DFT results

Compound & System & Theory & avg. d(Ru–O_carboxyl) [Å] & Average ruthenium–oxo bond length [Å] & Mean Ru–OH bond distance [Å] & Mean bond length ⟨Ru–O$_{w}$⟩ [Å] & Number of H-bonds donated to outer-shell waters & H-bond count with outer waters (solute as acceptor) \\
\hline
aqueous [RuO2(C2H3O2)(OH)(H2O)] & trigonal bipyramidal, triplet, ligand bound by 1 carboxyl O; ligand, in any protonation state: acetate & B3LYP-D4/C-PCM with 12 explicit outer waters & 2.025 & 1.713 & 1.858 & 2.068 & 3 & 3 \\